Calculations on orthorhombic Ir3WO8 in Immm with r²SCAN yield a crystal density of 11.17 g/cm3, a nearest-neighbor distance averaged over all atoms of 1.965 Å, a length of lattice vector a of 6.297 Å, a b-axis lattice constant of 6.442 Å, a cell parameter along the c axis of 6.512 Å and a mean nearest-neighbour (NN) distance of iridium for a coordination number of 6 of 2.021 Å. With GGA-PBEsol, we obtain for tetragonal MnFe2Ge in I4/mmm a crystal density of 8.982 g/cm3, a nearest-neighbor distance averaged over all atoms of 2.431 Å and a mean nearest-neighbour (NN) distance of germanium for a coordination number of 8 of 2.431 Å. Calculations on orthorhombic Ta2MoIr3 in Pmc21 with r²SCAN yield a crystal density of 18.41 g/cm3, a nearest-neighbor distance averaged over all atoms of 2.743 Å, a length of lattice vector a of 2.841 Å, a b-axis lattice constant of 4.815 Å, a cell parameter along the c axis of 13.64 Å and a mean nearest-neighbour (NN) distance of molybdenum for a coordination number of 12 of 2.795 Å. With r²SCAN, we obtain for ZrTi2N3 in C2/m a crystal density of 6.049 g/cm3, a nearest-neighbor distance averaged over all atoms of 2.110 Å, a length of lattice vector a of 9.758 Å, a b-axis lattice constant of 4.386 Å, a cell parameter along the c axis of 6.186 Å and a conventional-cell β of 108.3 deg. With r²SCAN, we obtain for monoclinic In6GaAsP2Sb4 in Cm a crystal density of 5.405 g/cm3, a nearest-neighbor distance averaged over all atoms of 2.632 Å, a length of lattice vector a of 19.23 Å, a b-axis lattice constant of 4.416 Å, a cell parameter along the c axis of 10.77 Å and a conventional-cell β of 111.8 deg. Calculations on monoclinic Ta2WTe4S2 in Cm with r2SCAN+D3(BJ) yield a crystal density of 8.534 g/cm3, a nearest-neighbor distance averaged over all atoms of 2.564 Å, a length of lattice vector a of 14.55 Å, a b-axis lattice constant of 3.528 Å, a cell parameter along the c axis of 9.512 Å and a conventional-cell β of 116.8 deg. With r²SCAN, we obtain for Be4Si4SbNAs6 in P1 a crystal density of 4.223 g/cm3, a nearest-neighbor distance averaged over all atoms of 2.124 Å, a length of lattice vector a of 6.366 Å, a b-axis lattice constant of 6.395 Å, a cell parameter along the c axis of 7.476 Å and a mean nearest-neighbour (NN) distance of nitrogen for a coordination number of 4 of 1.879 Å. With HSE, we obtain for cubic Mg4SiGeO8 in F-43m a crystal density of 3.994 g/cm3, a nearest-neighbor distance averaged over all atoms of 1.810 Å, a length of lattice vector a of 8.153 Å, a mean nearest-neighbour (NN) distance of silicon for a coordination number of 4 of 1.671 Å and a mean nearest-neighbour (NN) distance of germanium for a coordination number of 4 of 1.767 Å. Calculations on rhombohedral Na4In3RhSe8 in R-3m with HSE yield a crystal density of 5.243 g/cm3, a nearest-neighbor distance averaged over all atoms of 2.726 Å, a length of lattice vector a of 7.864 Å, a cell parameter along the c axis of 20.78 Å, a mean nearest-neighbour (NN) distance of rhodium for a coordination number of 6 of 2.547 Å and a mean nearest-neighbour (NN) distance of indium for a coordination number of 6 of 2.752 Å. With r²SCAN, we obtain for monoclinic NiPdAl2 in P21 a crystal density of 6.859 g/cm3, a nearest-neighbor distance averaged over all atoms of 2.451 Å, a mean nearest-neighbour (NN) distance of palladium for a coordination number of 7 of 2.553 Å and a mean nearest-neighbour (NN) distance of nickel for a coordination number of 7 of 2.520 Å. Calculations on monoclinic Mg2ZnCd3SeSTe4 in Cm with r²SCAN yield a crystal density of 4.876 g/cm3, a nearest-neighbor distance averaged over all atoms of 2.631 Å, a length of lattice vector a of 19.09 Å, a b-axis lattice constant of 4.431 Å, a cell parameter along the c axis of 8.881 Å and a conventional-cell β of 103.4 deg. Calculations on Ba2Bi3SbO8 in Cm with rev-vdW-DF2 yield a crystal density of 6.822 g/cm3, a nearest-neighbor distance averaged over all atoms of 2.147 Å, a length of lattice vector a of 19.62 Å, a b-axis lattice constant of 4.411 Å, a cell parameter along the c axis of 6.508 Å and a conventional-cell β of 95.70 deg. Calculations on tetragonal SnPbTi2O6 in I4mm with r²SCAN yield a crystal density of 6.470 g/cm3, a nearest-neighbor distance averaged over all atoms of 1.970 Å, a length of lattice vector a of 5.416 Å, a cell parameter along the c axis of 9.059 Å, a mean nearest-neighbour (NN) distance of lead for a coordination number of 8 of 2.651 Å and a mean nearest-neighbour (NN) distance of tin for a coordination number of 8 of 2.592 Å. Calculations on Cu6ZnCdSn4O12 in I4mm with r2SCAN+rVV10 yield a crystal density of 5.932 g/cm3, a nearest-neighbor distance averaged over all atoms of 2.006 Å, a length of lattice vector a of 5.416 Å, a cell parameter along the c axis of 23.39 Å, a mean nearest-neighbour (NN) distance of cadmium for a coordination number of 8 of 2.505 Å and a mean nearest-neighbour (NN) distance of zinc for a coordination number of 8 of 2.363 Å. Calculations on monoclinic NbVW2Ti4C8 in C2/m with r²SCAN yield a crystal density of 8.136 g/cm3, a nearest-neighbor distance averaged over all atoms of 2.154 Å, a length of lattice vector a of 20.21 Å, a b-axis lattice constant of 3.062 Å, a cell parameter along the c axis of 5.293 Å and a conventional-cell β of 95.06 deg. With r²SCAN, we obtain for orthorhombic VNi in Cmmm a crystal density of 7.842 g/cm3, a nearest-neighbor distance averaged over all atoms of 2.502 Å and a mean nearest-neighbour (NN) distance of nickel for a coordination number of 12 of 2.543 Å.